Pd2Si in P-62m, B trapped at a vacancy of Pd, the lowest of the inequivalent Pd sites, B next to 2 Si and 4 Pd, including the vacancy's formation, B taken from α-rhombohedral B, removed Pd referred to the pure element / PBEsol on rescaled r²SCAN geometries (remark: not checked against measurements; a site further from the vacancy may bind it more) / solution energy without ZPE correction 2.77 eV
aqueous cleavage of the Hf-O bond of Hf(OH)3-OZr(OH)3 (a cluster model of doped or mixed HfO2) by water, hydrolysis in pure water, 3 additional explicit water molecules / ωB97M-V/C-PCM//B3LYP-D4 (remark: this method missed its lab check; includes the metal's uptake of water; the metal may hold too few waters; forms with a further bridge, which can be much lower, were left out) / Gibbs free energy of association of the separated reactants into the reactant complex at 25 °C -145.1 kJ mol⁻¹ / G(TS) − ΣG(isolated reactants) for Hf–O bond cleavage at 25 °C -87.1 kJ mol⁻¹ / ΔG_PC relative to isolated reactants (T = 25 °C) -102.2 kJ mol⁻¹
CH3OH* dissociation to CH2OH* + H* on CH2CHCH2/Ru(0001) with 2.9 CH2CHCH2 species/nm², 1.02 nm² surface supercell / rev-vdW-DF2 (remark: this method missed its lab check on clean surfaces' barriers) / transition-state energy relative to the adsorbed reactant 0.80 eV / E_a,rev (from separately adsorbed products) 1.07 eV
β-Ga2O3 in C2/m, monoclinic, phosphorus-on-oxygen substitution, O sublattice position coordinated by 3 Ga atoms, mean separation 1.91 Å, total spin magnetization 1 μB (charge state +2), 0 μB (charge state +1), metastable state of the +1 defect / DD-r²SCAN (remark: one charge is never the lowest (negative U); the host also self-traps holes; such barriers missed their lab check, and real ones can be far lower) / E_b,p (classical, CC diagram, q = +1 before capture) 0.70 eV / Marcus activation energy for hole capture by the defect in charge state +1 0.52 eV
gas-phase allyl/chloride exchange between (C5H5)Ni(C3H5) and SiCl(CH3)3, forming (C5H5)NiCl and Si(CH2CHCH2)(CH3)3 / ωB97M-V//ωB97X-D3(BJ) (remark: not checked against measurements) / enthalpy of reaction at 298 K 33.1 kJ mol⁻¹ / reaction Gibbs energy Δ_rG at 100 °C and 1 bar 21.0 kJ mol⁻¹ / reaction Gibbs energy Δ_rG at 200 °C and 1 bar 18.7 kJ mol⁻¹ / reaction Gibbs energy Δ_rG at 300 °C and 1 bar 16.6 kJ mol⁻¹ / reaction Gibbs energy Δ_rG at 400 °C and 1 bar 14.6 kJ mol⁻¹
cubic diamond (C), nitrogen-magnesium pair (N_{C}–Mg_{C}), most favourable atomic arrangement for each defect charge / DFT (r2SCAN) / relaxation volume at charge +1, Fermi level at the top of the valence band 10.1 Å³ / relaxation volume (charge state +1, electron reservoir at the CBM) 10.9 Å³ / linear strain dependence of the formation energy under in-plane biaxial tension on (001), defect charge +1, Fermi level pinned at the valence band edge -506 meV/% / dE_f/dε for uniaxial stress ∥ [110] (ε > 0 in tension, q = +1, E_F = E_VBM, min. over orientations) -277 meV/% / upper limit over orientations of the formation energy vs. tensile strain slope, uniaxial stress along [110], charge +1, Fermi energy at the valence band edge -222 meV/%
Al(C5H7O2)Cl2 adsorbed on Al-terminated NiAl(100), acac: acetylacetonate / rev-vdW-DF2 (remark: an adsorbate has partly split) / d_min(Al_ads-Al_surf) 2.77 angstrom / shortest O–Al bond length between adsorbate and surface 1.83 angstrom / shortest C–Al bond length between adsorbate and surface 2.12 angstrom / shortest Cl–Al bond length between adsorbate and surface 2.24 angstrom / longest C-C bond length in the adsorbate 1.52 angstrom / longest Al-O bond length in the adsorbate 1.95 angstrom
reaction Mo(cyclo[CCHCHCHCHCH])* → Mo* + cyclo[CCHCHCHCHCH]* on Mo/Si-terminated tetragonal MoSi2(110) / harmonic transition-state theory on RPBE//rev-vdW-DF2 (remark: DFT didn't follow the whole path) / 200 °C forward rate constant, log10(k/s⁻¹) -5.7 / 300 °C forward rate constant, log10(k/s⁻¹) -2.5 / 400 °C forward rate constant, log10(k/s⁻¹) -0.2 / log10(k_rev/s⁻¹) at 300 °C, per site at unit coverages 11.0
the gas-phase ligand exchange RuF5 + SiCl4 → RuClF4 + SiCl3F / PBE0-D3(BJ)//ωB97X-D3(BJ) (remark: not checked against measurements) / enthalpy of reaction at 298 K -110.5 kJ mol⁻¹
non-polar orthorhombic HfO2 (space group Pbcn) doped with 12.5 cat.% Al and charge-balanced by oxygen vacancies on 3.12% of oxygen sites, coherent with the (001) plane of the polar phase at -2% biaxial strain, in its own most stable orientation, one SQS supercell (Hf28Al4O62) / DFT-PBEsol (remark: not checked against measurements) / calculated electronic band gap (counting any defect levels) 4.1 eV
reaction [Te(C6H5O7)(OH)4]⁻(aq) ⇌ [TeO(C6H5O7)(OH)3]²⁻(aq) + H⁺(aq), ligand, in any protonation state: citrate / ωB97M-V/SMD//B3LYP-D4 with 12 explicit outer waters (remark: this method missed its lab check; the method's mean absolute error on like measurements is 1.6 log units) / acidity constant pK_a at 25 °C 2.5 / standard Gibbs free energy of reaction at 25 °C 14.2 kJ mol⁻¹
a-SiO2 (1.4 free OH nm⁻²), etch step (*O)SiF3 + HCl(g) → *OH + SiClF3(g) (HCl breaking the last Si-O back bond; once the site has reacted with 2 HF), reaction site: Si, initial bonds to F: 1.56, 1.57 and 1.58 Å, to O: 1.59 Å, bond broken: 1.59 Å, cell area: 1.45 nm² / transition-state theory on r²SCAN+rVV10 (remark: this method missed its lab check on barriers; one patch of a glass that a learned potential made; one site of one small amorphous model; the surface is metastable, as it has a lower form) / decadic logarithm of the barrier-crossing frequency per vacant site in s⁻¹ from the gas at 1 Torr and 25 °C -13.2 / decadic logarithm of the barrier-crossing frequency per vacant site in s⁻¹ from the gas at 1 Torr and 250 °C -6.8 / decadic logarithm of the barrier-crossing frequency per vacant site in s⁻¹ from the gas at 1 Torr and 600 °C -3.2 / log10(k/s⁻¹) for barrier crossing from the adsorbed state at 25 °C -7.8 / log10(k/s⁻¹) for barrier crossing from the adsorbed state at 250 °C 0.3 / log10(k/s⁻¹) for barrier crossing from the adsorbed state at 600 °C 4.5